First-principles data

Task: estimate the LAK on r2SCAN geometries result for an In atom (neighbours O at 2.15, 2.17, 2.23 and 2.25 Å; nearest metal Ga at 2.96 Å; 3.87 Å from the defect) with the most spin in its sphere at an O vacancy holding one H (charge 0; as H on metal; the missing O was bonded to 2 In and 1 Ga; nearest metals Ga at 2.1 Å, Ga at 2.3 Å, In at 2.5 Å, In at 2.7 Å and In at 3.4 Å) in InGaZnO$_4$ in the amorphous phase (remark: not checked against measurements; a learned potential made the glass; it may ionize in a larger cell; the isotropic part lacks core polarization; this form is never the stable one in HSE06).
Answer: isotropic ¹¹⁵In hyperfine coupling 6812 MHz, principal ¹¹⁵In hyperfine value (smallest in size) 6752 MHz, principal ¹¹⁵In hyperfine value (middle in size) 6757 MHz and principal ¹¹⁵In hyperfine value (largest in size) 6925 MHz

Task: estimate the HSE06-D3(BJ)//r2SCAN+rVV10 with a CCSD(T) cluster correction result for the etch step (*O)3Si(OCH3) + HCl(g) → (*O)3SiCl + CH3OH(g) (HCl replacing OCH3) on α-cristobalite SiO$_2$(101) surface with 4.9 single silanols/nm² (1.63 nm² surface cell) (remark: not checked against measurements).
Answer: adsorption energy before reaction (negative if bound) -0.38 eV, reaction energy (from the separated reactants to the separated products) 0.28 eV, reaction energy (from the separated reactants to the adsorbed products, before desorption) 0.00 eV and desorption energy of the gaseous product 0.28 eV

Task: estimate the TASK on r2SCAN geometries result for InGaZnO4 (R3m) with Si on 25% of the Ga sites (3.1×10²¹ cm⁻³) (crystal with Ga and Zn in separate layers, periodic array of neutral dopants, at the undoped r2SCAN lattice, no spin-orbit coupling) (remark: not checked against measurements).
Answer: dopant scattering potential for electrons (rms matrix element times cell volume, between states 1.12 Å⁻¹ apart and 2.69 eV from the band edge) 50 eV Å³

Task: estimate the r2SCAN+rVV10//rev-vdW-DF2 result for atomic H adsorbed on Ru(0001) precovered with 1.9 dmbd per nm² (1.59 nm² cell, dmbd: 2,3-dimethylbutadiene) (remark: the same calculation in rev-vdW-DF2 missed its lab check on clean surfaces; the clean surface's cell may differ in width).
Answer: change in adsorption energy from the clean surface (positive if weaker) -0.01 eV

Q: What does PBE0-D3(BJ) give for the gas-phase reaction [InH2(SH)]2 → 2 InH2(SH) (remark: not checked against measurements)?
A: The dissociation enthalpy at 298 K is 140.9 kJ/mol and the reaction entropy at 298 K and 1 bar is 180 J/(mol K).

Task: estimate the harmonic transition-state theory on RPBE//rev-vdW-DF2 result for the formation of SiN(C(CH$_3$)(NCH(CH$_3$)$_2$))(CH(CH$_3$)$_2$)* and H* from SiHN(C(CH$_3$)(NCH(CH$_3$)$_2$))(CH(CH$_3$)$_2$)* on the (0001) surface of cobalt.
Answer: log10 of the forward rate constant in s⁻¹ (200 °C) -3.4, log10 of the forward rate constant in s⁻¹ (300 °C) -0.7, log10 of the forward rate constant in s⁻¹ (400 °C) 1.3 and log10 of the backward rate constant in s⁻¹ (300 °C, per site at unit coverages) -3.8

Q: What does HSE give for a vacancy on the oxygen sublattice complexed with a vacancy on the oxygen sublattice in β-gallium(III) oxide (O sites: CN = 3 to Ga, d$_{avg}$ = 1.91 Å, and CN = 4 to Ga, d$_{avg}$ = 2.01 Å, M = 1 μB (q = +3), 0 μB (q = +2), metastable at q = +2) (remark: one charge is never the lowest (negative U); the pair isn't bound at some charges; the host also self-traps holes; such energies were too low in their lab check)?
A: The vertical emission energy if radiative (hole capture at charge +2) is 0.36 eV and the vertical photoionization energy (hole release from charge +3) is 3.10 eV.

Q: What does B3LYP-D4/C-PCM with no outer waters give for aqueous [TiCl(H2O)5]³⁺ (octahedral, singlet)?
A: The bond length from Ti to Cl is 2.193 Å, the shortest bond length from Ti to water is 1.983 Å and the longest bond length from Ti to water is 2.035 Å.

Task: estimate the transition-state theory on optB88-vdW//r2SCAN+rVV10 result for H2O adsorbed on a full inhibitor layer of CF3COOH (bound by CF3COOH + NH2* → C2O2F3* + NH3; 3.4 per nm²) on a-Si$_3$N$_4$ with an areal density of 4.3 per nm² for NH$_2$ and 4.3 per nm² for NH (1.16 nm² supercell) (remark: r2SCAN+rVV10 missed its lab check on layers' densities and losses; one patch of a glass that a learned potential made; the slab has a lower form).
Answer: Arrhenius activation energy of molecular desorption (250 °C) 0.53 eV, log10 of the rate constant of molecular desorption in s⁻¹ (150 °C) 8.9, log10 of the rate constant of molecular desorption in s⁻¹ (250 °C) 10.1, log10 of the rate constant of molecular desorption in s⁻¹ (350 °C) 10.9 and log10 of the rate constant of molecular desorption in s⁻¹ (450 °C) 11.5

Task: estimate the optB88-vdW//rev-vdW-DF2 result for the reaction Mo((CH3)3CN)2(N(CH3)2)2* → Mo((CH3)3CN)2(CH3NCH2)(N(CH3)2)* + H* on Mo(110) precovered with 3.4 N(CH3)2 per nm² (1.75 nm² cell) (remark: the same calculation in rev-vdW-DF2 missed its lab check on clean surfaces' barriers; the layer rearranges into a higher form than its reference, and a lower one may exist).
Answer: activation barrier from the adsorbed reactant 1.26 eV and energy of the transition state relative to the gas-phase reactant 0.35 eV

Task: estimate the transition-state theory on r2SCAN+rVV10 result for the reaction Si-O + H2 → Si-H + H-O of one molecule with one Si-O bond in fluorosilicate glass (SiOF) with 7% F (modelled as Si36F8O68) (at one 1.62 Å bond picked for a low transition state, with the attacked Si bonded to 1 F and 3 O, and the leaving O to 2 Si at an angle of 135° to the bond) (remark: not checked against measurements; the glass is a bond-switching model; may be several orders of magnitude too high; no tunnelling or back reaction).
Answer: log10 of the rate constant in s⁻¹ (once the molecule is beside the bond, 25 °C) -32.0 and log10 of the rate per bond in s⁻¹ (in equilibrium with the gas at 1 bar, 25 °C) -33.4

Q: What does PBEsol ΔSCF on r2SCAN+rVV10 geometries give for a surface O atom (bonded to 2 Hf, and to Hf of the adsorbate; 0.6 Å below the adsorbate-free surface's top heavy atom) beside the adsorbed product of the step O-HfBr3* + H2O → O-HfBr2(OH)* + HBr (earlier: HfBr4 binds at O-H and loses Br as HBr) on hydroxylated monoclinic HfO$_2$(-111) surface (2.3 terminal OH/nm², 2.3 bridging OH/nm²) (surface concentration Γ = 0.76 nm⁻²) (remark: its lab check passed, but had no case like this; the product may have lower forms)?
A: The core-level O 1s binding energy (from the vacuum level of the adsorbate-free surface, calibrated to one measured line) is 535.45 eV and the core-level O 1s binding-energy shift (relative to the substrate's own line) is 0.10 eV.

Task: estimate the B2GP-PLYP-D3(BJ)//ωB97X-D3(BJ) result for gaseous Fe(CO)2 (name: dicarbonyliron) (remark: not checked against measurements; the double hybrid and the other functionals disagree; a ground state's spin is unsure; spin-contaminated).
Answer: anion vertical detachment energy 0.21 eV

Q: What does HISS give for O interstitial in amorphous In-Ga-Zn-O (In:Ga:Zn = 5:1:6) (site geometry at q = 0: peroxide, O(1)–Zn 2.04 Å, O(1)–In 2.22 Å, O(2)–In 2.36, 2.44, 2.47 Å) (remark: a learned potential made the glass; not checked against measurements, and a related check on crystals missed; a single hole may be bound too weakly; one site in one model; includes a lasting rearrangement of the glass)?
A: The effective correlation energy U is -0.91 eV.

Task: estimate the r²SCAN result for a freestanding 0.45 nm (100) film of nickel disilicide (NiSi$_2$) [Fm-3m, no. 225] (3 atomic planes, both outermost planes Si, [001] transport at 300 K) (remark: not checked against measurements).
Answer: ballistic conductance per width 8.59 G₀/nm, ballistic conductance per cross-sectional area 1.48 ×10¹⁵ S/m², ratio to the bulk's ballistic conductance per area 2.84 and ratio to the bulk's conductivity (at the same constant relaxation time) 3.91

Q: What does LC-ωPBE-D3(BJ)/SMD//B3LYP-D4 give for the NH$_3$-assisted Ga-P hydrolysis step in aqueous etching of GaP (modeled by the Ga(OH)$_2$(H$_2$O)-PH$_2$ cluster) (3 more waters included explicitly, 1 mol dm⁻³ etchant, proceeds by hydrolysis) (remark: this method missed its lab check; the metal has fewer neighbors than in many solids, so may react far more easily than its film; the metal may hold too few waters; ωB97M-V's barriers on metals are below measured ones)?
A: The Gibbs energy barrier at 25 °C (largest rise from the reactants or any minimum reached first) is 66.5 kJ/mol and the log10 of the Eyring rate per bond in s⁻¹ (25 °C, 1 mol/L of etchant) is 1.1.

Q: What does r2SCAN-D4//ωB97X-D3(BJ) give for the gas-phase dissociative ionization e⁻ + Mn(MeCp)(CO) → Mn(CO) + MeCp⁺ + 2 e⁻ (remark: not checked against measurements; a ground state's spin is unsure; a ligand is only loosely held, with no true bond)?
A: The thermochemical threshold energy at 0 K is 11.68 eV.

Q: What does HSE06 on r2SCAN geometries give for Se-site P at the (111) ISF in zinc(II) selenide (ZnSe) [F-43m, no. 216] (q = -1) (remark: not checked against measurements)?
A: The segregation energy (on the site nearest the fault plane, negative if bound, from the side of the polar fault on which the guest's energy is lower) is 0.024 eV and the segregation energy (on the lowest site near the fault, negative if bound, from the side of the polar fault on which the guest's energy is lower) is 0.003 eV.

Task: estimate the ωB97M-V//ωB97X-D3(BJ) result for the gas-phase dissociation YH(OEt)2⁻ → YH(OEt) + OEt⁻ (remark: not checked against measurements).
Answer: dissociation energy at 0 K 3.81 eV

Task: estimate the r2SCAN (VASP) result for Te on Si's site at the I3 (T2) stacking fault on (0001) in Si [P63/mmc] (charge 0).
Answer: relaxation volume (far from the fault) 12.5 Å³

Q: What does RPBE//r2SCAN+rVV10 give for the reaction InH* + F* + H2(g) → InH2* + HF(g) at a top In atom (originally bonded to 3 O and 3 F) on fluorinated bixbyite In$_2$O$_3$(111) with 3.4 F/nm² (1.78 nm² surface cell) (remark: not checked against measurements; a state may be metastable)?
A: The reaction energy of the ligand's uptake is 1.27 eV.

Task: estimate the GGA-PBEsol result for CuS2 [Pnnm] (remark: not checked against measurements).
Answer: squared Drude plasma energy (along a) 32.8 eV², squared Drude plasma energy (along b) 20.1 eV² and squared Drude plasma energy (along c) 24.2 eV²

Task: estimate the RPBE//rev-vdW-DF2 result for Al(CH$_3$CH(CH$_2$)CH$_3$)3Cl* + Ta(CH$_3$)$_3$Cl* → Al(CH$_3$CH(CH$_2$)CH$_3$)2Cl* + Ta(CH$_3$CH(CH$_2$)CH$_3$)(CH$_3$)$_3$Cl* on the Al-terminated Al$_3$Ta(110) surface.
Answer: activation barrier from the separately adsorbed reactants 2.93 eV

Q: What does ωB97X-D3(BJ) give for an intermediate in the gas-phase ligand-exchange reaction AlF$_3$ + AlH(CH$_3$)$_2$ → AlHF$_2$ + Al(CH$_3$)$_2$F (spin multiplicity 1, containing both the breaking and the forming bonds)?
A: The entropy at 298 K and 1 bar relative to the separated reactants is -165.7 J/(mol K), the Al-Al distance (additional bond between the two reactants) is 2.67 Å, the Al-Al Mayer bond order (additional bond between the two reactants) is 0.18 and the total Hirshfeld charge on the first reactant's atoms is -0.13 e.

Q: What does ωB97M-V//ωB97X-D3(BJ) give for the gas-phase ion-pair dissociation e⁻ + TaClBr → TaBr⁺ + Cl⁻ + e⁻ (remark: not checked against measurements; a ground state's spin is unsure)?
A: The thermochemical threshold energy at 0 K is 8.89 eV.

Task: estimate the a collision-limit estimate on CCSD(T)//PBE0-D3(BJ) result for the gas-phase reaction BCl2(OtBu) → BCl2 + OtBu (remark: not checked against measurements).
Answer: log10 of an upper bound on the high-pressure rate constant in s⁻¹ (200 °C) -42.9, log10 of an upper bound on the high-pressure rate constant in s⁻¹ (300 °C) -31.9 and log10 of an upper bound on the high-pressure rate constant in s⁻¹ (400 °C) -24.3

Task: estimate the LDA on r2SCAN+rVV10 geometries result for the 180° domain wall on the (10-10) plane in wurtzite ZnS (IDB* zigzag inversion domain boundary, +4% biaxial strain perpendicular to the c axis) (remark: not checked against measurements).
Answer: wall energy 125.7 mJ/m² and barrier for the whole wall to move one step 208.9 mJ/m²

Task: estimate the PBEsol + defect scattering theory result for interstitial Cl in TiSi2 [Cmcm] (remark: not checked against measurements; a host atom left its site as it relaxed).
Answer: residual resistivity in the dilute limit (averaged over directions) 69.0 μΩ cm per at.%

Q: What does r2SCAN+rVV10 give for lone iridium atom on a free-standing one-layer h-BN membrane with a 21.8° pentagon/heptagon tilt grain boundary of the N-N bonded type (as adsorbed, bottom-side approach)?
A: The Bader charge of Ir is -0.07 e, the Hirshfeld moment of Ir is 0.99 μB, the net spin moment is 1 μB, the shortest Ir-N distance is 1.99 Å and the shortest Ir-B distance is 2.24 Å.

Task: estimate the ωB97M-V//ωB97X-D3(BJ) result for the gas-phase dissociation BH2(OtBu)⁺ → BH(OtBu)⁺ + H (remark: not checked against measurements).
Answer: dissociation energy at 0 K 0.33 eV

Task: estimate the scalar-relativistic r2SCAN result for an isolated neutral Al–K atom pair (lowest-lying electronic state obtained).
Answer: highest occupied orbital energy (1.5 Å apart) -3.20 eV, highest occupied orbital energy (1.6 Å apart) -3.21 eV, highest occupied orbital energy (1.8 Å apart) -3.13 eV, highest occupied orbital energy (2 Å apart) -3.01 eV, highest occupied orbital energy (2.2 Å apart) -2.89 eV and highest occupied orbital energy (2.4 Å apart) -2.77 eV

Q: What does DD-RSH-CAM give for nickel replacing boron in c-boron arsenide (remark: this method missed its lab check on levels)?
A: The zero phonon line (electron capture at charge 0) is 1.29 eV, the relaxation energy (electron capture at charge 0) is 0.13 eV, the mean phonon energy (electron capture at charge 0) is 68 meV, the lower bound on the Huang Rhys factor (electron capture at charge 0) is 1.9, the classical barrier to nonradiative capture (electron capture at charge 0) is 2.57 eV and the emission peak if radiative (electron capture at charge 0) is 1.16 eV.